Calculations on the point defect Sb_Mo in 2H-molybdenum ditelluride with r²SCAN+rVV10 (remark: this charge state isn't settled) yield a distance from the Sb atom to its nearest neighbour, Te (charge -1) of 2.83 Å and a displacement of the Sb atom from the lattice site (charge -1) of 0.51 Å.